DFT results

At the DD-r2SCAN level, Mn_{Hf} in monoclinic hafnium dioxide (net magnetization 3 μB (q = 0), 4 μB (q = -1)) (remark: the host also self-traps holes; such values missed their lab check) shows a photoluminescence linewidth at 0 K for recombination of a valence-band hole with the defect in charge state -1 of 0.53 eV.
At the RPBE//r2SCAN+rVV10 level, the etch step (*NH)2(*O)SiF + HF(g) → (*NH)(*O)SiF2···*NH2 (HF adding across the Si-N back bond; NH in place of two of the site's O neighbours) on α-cristobalite SiO₂(101) with 4.9 Q3 silanols per nm² (surface unit cell of 1.63 nm²) (remark: r2SCAN+rVV10 missed its lab check on barriers; a lower path may exist) shows an activation energy from the adsorbed state of 0.85 eV, a transition-state energy relative to the separated reactants of 0.62 eV and a reverse activation barrier, Ea,rev of 0.61 eV.
At the transition-state theory on rev-vdW-DF2//r2SCAN+rVV10 level, the reaction Si-H* + SiCl4 → Si-SiCl3* + HCl on Si(100)-(2×1), with one H on each dimer atom (1.18 nm² cell, gas at 10 Pa) (remark: this method missed its lab check on sticking probabilities; an upper limit; other bonds change too; with estimated vibrations) shows a log10(net TOF / s⁻¹) at 150 °C, without competing reactions of -18.3, a log10(net TOF / s⁻¹) at 250 °C, without competing reactions of -14.7, a log10(net TOF / s⁻¹) at 350 °C, without competing reactions of -12.3 and a log10(net TOF / s⁻¹) at 450 °C, without competing reactions of -10.5.
According to HSE06 on r2SCAN geometries, a Zn atom (bonded to 4 O; 2.82 Å from the defect) at interstitial H (charge -1; as a hydroxyl; nearest metals Zn at 2.5 Å, Ga at 2.7 Å, Ga at 2.8 Å, Zn at 2.8 Å and In at 2.9 Å) in amorphous InGaZnO4 (cooled at 3 K/ps) (remark: such values missed their lab check; a learned potential made the glass; metals trap two of the electrons, and in HSE06 such forms are almost never as stable as charge +1) has a ⁶⁷Zn quadrupole coupling C_Q (eQV_zz/h) of -31.1 MHz.
At the r2SCAN+rVV10 level, a single adatom of Mo on the Cu(111) substrate capped with one pseudomorphic Co layer (remark: not checked against measurements; the added element's arrangement is assumed) shows an Ed (hopping, easiest direction) of 0.333 eV.
According to harmonic transition-state theory on r2SCAN+rVV10//rev-vdW-DF2, the reaction (Cp)* → cyclo[CCHCHCHCH]* + H* on Si-terminated PtSi(011) (axes b < a < c) (remark: the same calculation in rev-vdW-DF2 missed its lab check on barriers; no saddle, as the path falls straight to the products) has a log10 of the forward rate constant in s⁻¹ at 200 °C of -0.6, a log10 of the forward rate constant in s⁻¹ at 300 °C of 1.9, a log10 of the forward rate constant in s⁻¹ at 400 °C of 3.7 and a lg(k_rev/s⁻¹) at 300 °C, site-normalised, unit coverages of -1.2.
According to HSE06-D3(BJ)//r2SCAN+rVV10, the reaction Al* + 3 F* + 3 Hhfac(g) → Al vacancy + Al(hfac)3(g) + 3 HF(g) at a top Al atom (originally bonded to 5 F) on α-AlF3(01-12) at its fivefold site (1.92 nm² cell) (remark: r2SCAN+rVV10 missed its lab check on which materials etch) has an overall reaction energy, normalised to the number of atoms removed of 3.77 eV.
At the r2SCAN-D4//PBE0-D3(BJ) level, the gas-phase reaction PI3 + NH3 → PI2(NH2) + HI (remark: not checked against measurements) shows an enthalpy change of the reaction at 298 K of 19.2 kJ mol⁻¹.
According to PBEsol + transition-state theory with r2SCAN vibrations, Siᵢ in NbSi₂ (niobium disilicide) (space group P6₂22, #180) (remark: the same calculation in r2SCAN missed its lab check on diffusion in compounds) has a log10 of the basal-plane defect diffusion coefficient in cm²/s at 300 °C of -5.9.
At the ωB97M-V//ωB97X-D3(BJ) level, TaCl⁻ formation by gas-phase elimination of atomic Cl from TaCl₂⁻ (remark: not checked against measurements; includes a large, rough spin-orbit shift; a ground state's spin is unsure) shows a dissociation energy at 0 K of 5.49 eV.
According to ωB97M-V//ωB97X-D3(BJ), the gas-phase ion-pair formation e⁻ + Y(SMe)3 → Y(SMe)2⁺ + SMe⁻ + e⁻ (remark: not checked against measurements) has a thermodynamic energy threshold E_thr at 0 K of 7.79 eV.
According to ωB97M-V//ωB97X-D3(BJ), the gas-phase dissociation Sb(SiMe3)2 → Sb(SiMe3) + SiMe3 (remark: not checked against measurements) has a bond dissociation energy (BDE) at 0 K of 2.59 eV.